crystal, space group, case, functional, remark, result
brownmillerite Sr₂MnGaO₅, -, -, r²SCAN, -, shear modulus 63 GPa; Young's modulus 161 GPa
AgAl₈, I4/mmm, -, r²SCAN, -, bulk modulus 94 GPa
GdMg₂Co, Cmcm, -, r²SCAN, the magnetic order is undecided, net magnetic moment 1.58 μB/atom
ordered Sc₂Se₂.₅S₀.₅, C2/m, (201) surface, r2SCAN+rVV10, -, surface energy 0.63 J/m2